1. MgZnO2 [Pmc2_1, No. 26], Ag_i, atomically ordered alloy, each species in equilibrium with its pure elemental phase: rev-vdW-DF2 with HSE06 band edges (remark: a lower state may be missing; not checked against measurements) ΔHf (EF = E_VBM + Eg/2) 3.36 eV, thermodynamically stable charge state at EF = E_VBM + Eg/2 1 e
2. monoclinic HfO2, Ta_Hf–Al_Hf center, charge +1, spin 1/2, about C1 symmetry, nucleus: Ta with 7 O at 1.95 to 2.24 Å, part of the defect, 4.04 Å from the atom with the most spin: r2SCAN on HSE06 geometries (remark: transition-metal guests' couplings missed their lab check; a lower, rearranged state exists; the isotropic part lacks core polarization; in a test radical the isotropic part was over 25% off the all-electron value) dipolar hyperfine coupling constant of ¹⁸¹Ta (T in A∥ = a_iso + 2T) 0.27 MHz
3. (101)-oriented alpha-cristobalite SiO2 with 4.9 Q3 Si-OH surface sites per nm², band of the O-H stretch of OH bonded to Si (one mode per cell) at the reacting site after the step Hf-O-H* + TiCl4 → Hf-O-TiCl3* + HCl (earlier: HfCl4 binds at O-H and loses Cl as HCl, then H2O replaces the grafted group's Cl with OH, releasing HCl (three times)), 1.6 nm² per periodic cell: rev-vdW-DF2 (remark: the product may have lower forms) average length of the bonds undergoing the stretching vibration 0.973 angstrom
4. Ir(111), with a quarter layer of O in fcc hollows (2×2), I atom (bonded to 3 Ir of the surface) of reacted TiI4 (split into I3Ti (on Ir and O) and I (on Ir)), coverage 0.98 per nm²: r2SCAN ΔSCF on r2SCAN+rVV10 geometries (remark: its lab check passed, but had no case like this; other products may be lower) I 3d5/2 core-level binding energy relative to EF (calibrated against one experimental peak) 619.72 eV
5. GaAs [F-43m], Fe on Ga's site at the As core of the Lomer edge dislocation, Burgers vector 1/2⟨110⟩, line along ⟨110⟩, glide plane (001), core structure: 5/7 ring, one defect per 16.0 Å of line: r2SCAN (remark: this method missed its lab check in Si; may be much too strong, as the cell's other dislocations add to the shear; includes the potential of a charged line, which depends on the cell; the crystal between the cell's cores is strongly sheared) defect–dislocation binding energy at EF = EV + 0.24 eV, positive for attraction 0.53 eV, defect–dislocation binding energy at EF = EV + 0.37 eV, positive for attraction 0.66 eV
6. amorphous In-Ga-Zn oxide (In:Ga:Zn = 2:3:1), O atom (neighbours Ga at 1.89 Å (which has 5 O), Zn at 2.12 Å (5 O), In at 2.24 Å (6 O), In at 2.33 Å (6 O)), defect-free, quenched sample 3: HSE06 ΔSCF on r2SCAN geometries (remark: not checked against measurements; a learned potential made the glass) O 1s core-level binding energy shift relative to the O average in the defect-free film -0.76 eV
7. bare hexagonal La2O3(0001) surface, O atom (in CHO2; bonded to C, and to La of the surface; accepting an H bond from O) of reacted HCOOH (split into CHO2 (on La) and H (on O)), areal coverage of 0.83 per square nanometer: HSE06 ΔSCF on r2SCAN+rVV10 geometries (remark: not checked against measurements; other products may be lower; a little less sure, as it converged slowly) O 1s binding energy minus that of O bonded to C in gaseous HCOOH -2.48 eV
8. B4 ZnO, Te_O, total spin moment of 0 μB in the +2 charge state and 1 μB in the +1 charge state: DD-r2SCAN (remark: a lower electronic state was found; such values missed their lab check) vertical emission energy for recombination of a conduction band electron with the defect in charge state +2 0.26 eV, optical ionization energy (vertical) for hole detrapping from charge +2 3.09 eV
9. alpha-Al2O3 [R-3c], Hf on Al's site next to a vacancy of O, charge 0, spin 1/2, about C1 symmetry, nucleus: Al with 5 O at 1.88 to 2.02 Å, 2.91 Å from the atom with the most spin: DD-PBE0 on HSE06 geometries (remark: the isotropic part lacks core polarization) ²⁷Al isotropic hyperfine coupling constant 172 MHz, ²⁷Al dipolar hyperfine coupling b (A∥ = a_iso + 2b) 10.1 MHz
10. Al3Nb [I4/mmm, No. 139], added Nb atom, on the Al sublattice, displacing the host Al, D0_22 type: RPBE + dilute-defect thermodynamics (remark: not checked against measurements; may not be converged with the cell's size) effective defect formation energy in the stoichiometric compound at low temperature 5.86 eV
11. rock-salt MgO, Re_Mg, charge -1, atom: Mg with 6 O at 1.98 to 2.11 Å, 4.2 Å from the defect: r2SCAN ΔSCF (remark: such values missed their lab check, which had only other elements; the frozen core may make Mg's shifts 10 to 20% too large) Mg 2p core-level shift relative to the perfect crystal -0.52 eV, initial-state contribution to the Mg 2p core-level shift relative to the perfect crystal -0.47 eV, final-state term of the Mg 2p CLS (referenced to the defect-free bulk) -0.05 eV
12. loss of an H atom from surface-bound Mo((CH3)3CN)2(N(CH3)2)2, leaving Mo((CH3)3CN)2(CH3NCH2)(N(CH3)2)* and H* on Mo(110) with a 14.3 Si/nm² precoverage, slab cell with a surface area of 1.75 nm²: RPBE//rev-vdW-DF2 (remark: the surface itself rearranges; an adsorbed state may be short-lived) reverse reaction barrier with respect to separately adsorbed products 1.58 eV
13. InAl3P4 [P-43m], H on P's site, an ordered alloy: r2SCAN with HSE06 band edges zero-phonon transition energy for hole capture by the q = +1 defect 1.22 eV, reorganization energy for hole capture by the q = +1 defect 0.90 eV
14. the aqueous oxidation of the In-Sb bond of In(OH)2(H2O)-SbH2 (a cluster model of InSb) by Br2, 3 further explicit waters, etchant at 1 mol/L, multistep oxidation: r2SCAN-D4/SMD//B3LYP-D4 (remark: this method missed its lab check; no saddle was found, so a constrained structure stands in for it; in ωB97M-V/SMD it lies below a neighboring minimum, so is no barrier from that side; includes the metal's uptake of water; the metal may hold too few waters) ΔG(separated reactants → transition state 2) for forming the Sb–O bond at 25 °C -188.3 kJ mol⁻¹
15. bare Al(111), ordered monolayer of the phosphonic acid C10H6F17O3P (R-PO(OH)2 → RPO3H* + ½ H2, R = 1H,1H,2H,2H-perfluorodecyl), 2.42 molecules per nm², 1 per cell: r2SCAN+rVV10 on rev-vdW-DF2 geometries (remark: this kind of calculation missed its lab check; such changes were mostly too negative; a thicker slab binds a little more weakly) work function change upon coating -0.13 eV
16. Rh(100) with adsorbed SiHCl2: rev-vdW-DF2 (remark: this method missed its lab check) formation energy E_f with respect to gaseous HCl, SiH4 and H2 -3.55 eV
17. the gas-phase dissociative ionization e⁻ + Cr(CO)4(CNMe) → Cr(CO)3(CNMe) + CO⁺ + 2 e⁻, CNMe: methyl isocyanide: ωB97M-V//ωB97X-D3(BJ) Eth (thermochemical, 0 K) 15.75 eV
18. SiCl3I adsorbed on the Si/Ti-terminated Ti5Si3(0001) surface: RPBE//rev-vdW-DF2 (remark: the same calculation in rev-vdW-DF2 missed its lab check; the program warned about an electronic state) adsorption energy, with more negative values meaning stronger binding -1.11 eV, ΔE_form (ref. HCl(g), SiH4(g), HI(g), H2(g)) -3.73 eV
19. clean (10-10) surface of β-Si3N4, surface N atom (bonded to 3 Si; 2.0 Å below the adsorbate-free surface's top heavy atom; one of 2 alike) beside intact adsorbed acetic acid, areal coverage of 0.76 per square nanometer: r2SCAN ΔSCF on r2SCAN+rVV10 geometries (remark: its lab check passed, but had no case like this; at best metastable, as a reacted form is lower; a bond of the surface opens) N 1s core ionization energy (relative to the vacuum level of the surface with no adsorbate, calibrated using one experimental peak) 403.17 eV, nitrogen 1s core-electron binding energy shift (ΔCEBE) from the same level in the substrate -0.34 eV, initial-state N 1s chemical shift referenced to the substrate signal -0.15 eV, N 1s core-level shift from the substrate line (final-state part only) -0.19 eV
20. SiClN(C(CH3)(NCH3))(CH3) at the Co/Si-terminated CoSi2(110) surface: rev-vdW-DF2 Bader charge on the adsorbate (net) -1.02 e, work function change upon adsorption at one adsorbate per 1.21 nm² -0.58 eV, wavenumber of the stiffest harmonic adsorbate mode 3034 cm-1
21. M-phase (P21/c) Hf0.5Zr0.5O2 (010) film with 5 layers of metal ions and vacuum on both sides, alternately stacked hafnium and zirconium planes, uncoated: LDA on r2SCAN+rVV10 geometries (remark: not checked against measurements) surface energy σ (mean of both faces) 1.65 J/m², energy with respect to the bulk monoclinic (P21/c) phase 545.7 meV per cation, absolute vacuum-level difference between the two surfaces 0.02 eV
22. CH3OH* → CH3O* + H* on Ru(0001) at a DMPD precoverage of 1.3 nm⁻², 1.59 nm² cell, dmpd: 2,4-dimethylpentadienyl: optB88-vdW//rev-vdW-DF2 (remark: the same calculation in rev-vdW-DF2 missed its lab check on clean surfaces' barriers) activation barrier relative to the adsorbed reactant 0.50 eV, reverse reaction barrier with respect to separately adsorbed products 1.08 eV
23. clean Si0.5Ge0.5(100)-p(2×2) with buckled dimers, Cl atom (bonded to Si of the surface) of reacted SiH2Cl2 (split into ClH2Si (on Ge) and Cl (on Si)), areal coverage of 0.82 per square nanometer: HSE06 ΔSCF on r2SCAN+rVV10 geometries (remark: not checked against measurements; one random arrangement of the alloy; other products may be lower) Cl 2p3/2 binding energy minus that of Cl bonded to Si in gaseous SiH2Cl2 -2.57 eV
24. an O vacancy near the interface of SiO2 on the polar faces of 4H-SiC (model 3), 3.2 Å into the amorphous SiO2 from interface 1, the Si face, (0001), of 4H-SiC against SiO2, at a site bonded to 2 Si: HISS (remark: one site in one model; one charge is only metastable; the same calculation in HSE06 missed its lab check) thermodynamic charge-state transition energy (+1/0) measured from the valence band top of 4H-SiC -0.39 eV, thermodynamic charge-state transition energy (0/-1) measured from the valence band top of 4H-SiC 6.09 eV, thermodynamic charge-state transition energy (0/-2) measured from the valence band top of 4H-SiC 5.11 eV, thermodynamic charge-state transition energy (-1/-2) measured from the valence band top of 4H-SiC 4.13 eV
25. interstitial H in amorphous In-Si oxide (In:Si = 5:1), charge +1, as a hydroxyl whose O is bonded to In at 2.14 Å, In at 2.14 Å, In at 2.32 Å, with the next O 1.55 Å from H: r2SCAN (remark: a learned potential made the glass; this method's wavenumbers just missed their lab check) ω(O-H), harmonic stretch 2708 cm-1, O–H bond length 1.015 angstrom, QB(H) 0.63 e
26. reaction of [Co(C3H4N2)(H2O)5]³⁺ with C3H4N2 in water to yield [Co(C3H4N2)2(H2O)4]³⁺ and H2O, ligand, in any protonation state: imidazole: r2SCAN-D4/SMD//B3LYP-D4 with 12 explicit outer waters (remark: the same calculation in ωB97M-V/SMD missed its lab check; the method's mean absolute error on like measurements is 2.9 log units; a species may have a lower form) log10 of the complex formation constant at 25 °C 2.2
27. uncharged aqueous species [Sn(C2H4NO2)(OH)(H2O)], distorted seesaw, singlet, ligand bound by 1 amine N and 1 carboxyl O; ligand, in any protonation state: glycinate: B3LYP-D4/C-PCM with no outer waters highest harmonic frequency 3836 cm-1
28. Hf(NH)Cl2 adsorbed on the Hf/N-terminated HfN(100) surface: rev-vdW-DF2 Bader charge on the adsorbate (net) -0.81 e, work function change upon adsorption at one adsorbate per 1.03 nm² 0.58 eV, wavenumber of the stiffest harmonic adsorbate mode 3443 cm-1
29. amorphous In2O3, O atom (of a hydroxyl; neighbours In at 2.21 Å (which has 5 O), In at 2.30 Å (5 O), In at 2.37 Å (6 O); H at 0.988 Å; 0.99 Å from the defect) at interstitial H (charge -1; as a hydroxyl; nearest metals In at 2.3 Å, In at 2.6 Å, In at 2.7 Å, In at 2.9 Å and In at 3.0 Å): r2SCAN ΔSCF (remark: a learned potential made the glass; metals trap two of the electrons, and in HSE06 such forms are almost never as stable as charge +1; includes a lasting rearrangement of the glass; without the cell's charged background, about 0.2 eV higher per unit of positive charge) O 1s core-level binding energy shift relative to the O average in the defect-free film 1.27 eV
30. amorphous In-Ga-Zn oxide (In:Ga:Zn = 1:4:1), O atom (bonded to 1 In and 2 Ga; 2.84 Å from the defect) at an O vacancy holding one H (charge +1; as H on metal; the missing O was bonded to 1 In and 3 Ga; nearest metals Ga at 1.9 Å, Ga at 2.1 Å, Ga at 2.5 Å, In at 2.5 Å and Ga at 3.2 Å): r2SCAN (remark: such values missed their lab check; a learned potential made the glass) C_Q (e²qQ/h) of ¹⁷O 5.46 MHz, electric field gradient asymmetry parameter 0.58
31. isolated Sr atom on defective free-standing ML 1T-PtS2 (one V_S, upper S sublayer), adsorption from the upper side, 47 sheet atoms per supercell: HSE06+rVV10 on r2SCAN+rVV10 geometries HOMO level, with the atom-side vacuum level as zero -5.26 eV, lowest unoccupied level relative to vacuum on the atom side -4.02 eV
32. gaseous PH2(SH), name: (sulfanyl)phosphine: G0W0@ωB97X-D3(BJ)//ωB97X-D3(BJ) binding energy of occupied level 1, counted from the highest, with levels of like energy grouped 10.0 eV, binding energy of occupied level 2, counted from the highest, with levels of like energy grouped 10.1 eV, binding energy of occupied level 3, counted from the highest, with levels of like energy grouped 13.1 eV, binding energy of occupied level 4, counted from the highest, with levels of like energy grouped 14.2 eV, binding energy of occupied level 5, counted from the highest, with levels of like energy grouped 14.4 eV, binding energy of occupied level 6, counted from the highest, with levels of like energy grouped 20.0 eV